bismuth selenochloride(010) slab (Pnma, no. 62), 8.3 Å slab by PBE -> electron affinity χ 3.8 eV
α-cristobalite SiO2 (P41212), (001) surface, 12.4 Å film by PBEsol -> electron affinity χ 4.4 eV [lab value: SiO2 (phase not stated): electron affinity = 0.9 eV]